With PBEsol, we obtain for In2GaAsBi2 (space group Imm2) an incompressibility of 43 GPa.
With rVV10, we obtain for Ti3PtSe8 (space group P-3m1) (remark: without LO-TO splitting) a highest phonon wavenumber at q = 0 (without LO–TO splitting) of 283 1/cm.